Calculations on the product complex (PC) for the abstraction CrO2Cl2(g) + SiH3(g) → CrO2Cl(g) + SiH3Cl(g) (in the doublet electronic state) with r²SCAN-D4//ωB97X-D3(BJ) (remark: not checked against measurements) yield an enthalpy at 298 K relative to the separated reactants of -185.1 kJ/mol.